Formula	Space group	Case	measured	Theory	Remark	Bulk modulus K [GPa]
fcc Ar	Fm-3m	-	bulk modulus = 2.83 GPa (solid)	HSE06+D3	-	2
trigonal SrAt₂	P3̄m1	-	-	r2SCAN+D3(BJ)	-	11
Li3TaNb2Co3Al3	Cc	-	-	DFT (PBEsol)	-	137
tetragonal LaAgOSe	P4/nmm	-	-	SevenNet-l3i5 (machine-learned potential)	-	66
tetragonal CsNbO₃	P4mm	-	-	DFT (PBEsol)	-	69
orthorhombic Nb₆AgPd₃	Amm2	-	-	DFT (PBEsol)	-	190
LiTiIrSn	F-43m	-	-	DFT-LDA	-	168
Y2FePt3Si4	P-4m2	-	-	r2SCAN meta-GGA	-	169
Co2P	Fm-3m	-	-	DFT-LDA	-	261
tetragonal ordered Mg₀.₅Zn₁.₅La	P4/mmm	-	-	DFT (PBEsol)	-	47
3R-CaSi₂	R3̄m	-	-	r2SCAN meta-GGA	-	67
monoclinic Co₄PtNi₃	C2/m	-	-	EAM (force field)	-	181
tetragonal Hg₂SiSe₄	I4̄2m	at the lattice parameters of Hg₂SiS₄	-	MACE-MPA-0 (machine-learned potential)	-	53
hexagonal Rb₂NaP	P6₃/mmc	-	-	DFT (PBEsol)	-	16
CdB2O4	I4/m	-	-	MACE-MPA-0 (machine-learned potential)	-	48
Mn2Fe3Co2Pt	C2/m	-	-	PET-OMat-S (machine-learned potential)	-	152
rhombohedral Ga₂Al₂As₃Sb	R3m	at the lattice parameters of Ga₂Al₂P₃Sb	-	r2SCAN meta-GGA	-	96
monoclinic Hg₃SnPb₂As₃Sb₃	Cm	-	-	r2SCAN meta-GGA	-	41
AlGeTaO6	P42nm	-	-	DFT (PBEsol)	-	232
tetragonal MnRu₂Co	I4/mmm	-	-	SevenNet-l3i5 (machine-learned potential)	not the ground state	227
monoclinic Co₃Ni₂Si₅	C2/m	-	-	MACE-MPA-0 (machine-learned potential)	-	221
B20 PtAl	P213	-	-	r2SCAN meta-GGA	-	204
triclinic Mg₄TiSnO₈	P1̄	-	-	rigid-ion Morse (force field)	-	142
monoclinic AgFeI₄	C2	-	-	PET-OMat-S (machine-learned potential)	-	4